Simulation summary

With r²SCAN+U+rVV10, we obtain for O14 P4 V3 (P1̄) a mean atomic volume of 11 Å^3/atom. With r²SCAN, we obtain for Hf2 Se3 (P2₁/m) a wavelength of the dip in R(λ) of 590 nm and a reflectivity at the dip wavelength of 19 %. With r²SCAN, we obtain for Ba2Pd3AuGa4 (P-4m2) a shear modulus G of 14.4 GPa, an E of 40.5 GPa, a Poisson coefficient of 0.41, a crystal density of 8.20 g cm⁻³, a B of 73.9 GPa and a Ranganathan–Ostoja-Starzewski anisotropy index of 4.4. Calculations on Cl1 Fr3 H2 (P3̄m1) with r²SCAN+rVV10 yield a Fr–H nearest-neighbor distance of 3.23 Å and a Fr–Cl nearest-neighbor distance of 3.49 Å. With HSE, we obtain for As2 Ca1 Cr1 O7 (P2₁/c) a calculated electronic band gap of 2.7 eV. With r²SCAN, we obtain for N3 Ti4 (C2/m) an elastic stiffness constant C44 of 161 GPa, an elastic stiffness constant C55 of 140 GPa, an elastic stiffness constant C66 of 126 GPa, an elastic stiffness constant C15 of 5.5 GPa, an elastic stiffness constant C25 of 10.0 GPa and an elastic stiffness constant C35 of -14.4 GPa. Calculations on In5 La1 Zn1 (P4/mmm) with r²SCAN yield an occupation n_5s per In atom of 1.2, a normalized first moment of the occupied In 5s projected density of states about E_F of -5.31 eV, an occupation n_5p per In atom of 1.9 and a normalized first moment of the occupied In 5p projected density of states about E_F of -3.04 eV. With r²SCAN, we obtain for Ca2 Cu5 Pd5 (Pmmm) a ρλ figure of merit along the worst transport axis of 16.7 ×10⁻¹⁶ Ω m². With r²SCAN, we obtain for La1 O1 Rh1 Sb1 (P4/nmm) a mean Bader basin volume V_Bader of La of 20.1 Å³, a mean Bader basin volume V_Bader of Rh of 20.2 Å³, a mean Bader basin volume V_Bader of Sb of 26.7 Å³ and a mean Bader basin volume V_Bader of O of 13.7 Å³. Calculations on Ac2MnIrO8 (P-1) with r²SCAN+U yield an electron band mass of 3.00 m₀. Calculations on Au3 La1 Zn2 (Cmcm) with r²SCAN (remark: metallic, and in good metals electrons carry most of the heat) yield a Pugh's ratio B/G of 5.54, a longitudinal wave speed c_L of 3.00 km s⁻¹, a transverse wave speed c_T of 1.14 km s⁻¹, an average sound velocity of 1.30 km s⁻¹, a θ_Debye of 142 K and a minimum phonon thermal conductivity of 0.40 W/m·K. Calculations on CsNa₃P₄O₁₂·4H₂O (Imm2) with HSE yield a calculated electronic band gap of 7.0 eV. Calculations on Ag1 Al4 La2 Pd3 (P4̄m2) with r²SCAN yield a mean atomic volume of 20 Å^3/atom. With r²SCAN, we obtain for Y2Cu6Ga (P-3m1) (remark: metallic, and in good metals electrons carry most of the heat) a Pugh's ratio B/G of 3.62, a longitudinal wave speed c_L of 4.44 km s⁻¹, a transverse wave speed c_T of 1.99 km s⁻¹, an average sound velocity of 2.25 km s⁻¹, a θ_Debye of 267 K and a minimum phonon thermal conductivity of 0.74 W/m·K. With r²SCAN shifted to the HSE06 gap, we obtain for Cs3 F7 Ir1 (P4/mbm) a calculated onset–gap separation (E_onset − E_gap) of 3.16 eV, a direct-transition absorption onset at α = 10 × 10⁴ cm⁻¹ of 5.85 eV, an α_direct at λ = 589 nm of 0.00 per μm and an ideal PCE at 0.5 μm absorber thickness (direct transitions only) of 0.6 %. Calculations on CsBiGeS4 (P21/c) with r²SCAN+rVV10 yield a calculated direct band gap with SOC of 1.89 eV. Calculations on Ge1 Pd2 Sb1 (P2₁/c) with r²SCAN yield a N(E_F) of 0.37 per eV per atom. Calculations on C₂₁H₃₀CuF₆Sb (R3) with r²SCAN+rVV10 shifted to the HSE06 gap yield a direct-transition absorption onset at α = 1 × 10⁴ cm⁻¹ of 4.88 eV, a calculated onset–gap separation (E_onset − E_gap) of 0.13 eV, a direct-transition absorption onset at α = 10 × 10⁴ cm⁻¹ of 5.65 eV, an α_direct at λ = 589 nm of 0.00 per μm and an ideal PCE at 0.5 μm absorber thickness (direct transitions only) of 0.0 %. With r²SCAN, we obtain for Al6 Pt1 Si4 Tb2 (R3̄m) a Tb 5d partial density of states at the Fermi level per eV per Tb atom of 0.41, a Pt 5d partial density of states at the Fermi level per eV per Pt atom of 0.077, an Al 3p partial density of states at the Fermi level per eV per Al atom of 0.13 and a Si 3p partial density of states at the Fermi level per eV per Si atom of 0.12. Calculations on La1 Mg1 Pd1 Si2 (I4̄m2) with r²SCAN yield a mean Bader basin volume V_Bader of La of 21.8 Å³, a mean Bader basin volume V_Bader of Mg of 5.8 Å³, a mean Bader basin volume V_Bader of Pd of 23.1 Å³ and a mean Bader basin volume V_Bader of Si of 22.9 Å³. With r²SCAN, we obtain for Ru4 Zn1 Zr5 (P4/mmm) a mean atomic volume of 18 Å^3/atom. Calculations on In2 S4 Zn1 (P2/m) with r²SCAN+rVV10 yield a Zn–S nearest-neighbor distance of 2.32 Å and an In–S nearest-neighbor distance of 2.42 Å. With r²SCAN, we obtain for LaPdZnAl2 (Imm2) a La-site V_zz of 8.41 ×10²¹ V/m², an asymmetry parameter η of the La EFG tensor of 0.27, an unsigned quadrupole coupling constant (QCC) of La of 41.9 MHz, a maximum lanthanum nuclear quadrupole resonance (NQR) frequency of 8.91 MHz, a Pd-site V_zz of 1.71 ×10²¹ V/m² and an asymmetry parameter η of the Pd EFG tensor of 0.35. With r²SCAN+U, we obtain for KVO(PO4) (Pna21) an electron band mass of 4.80 m₀.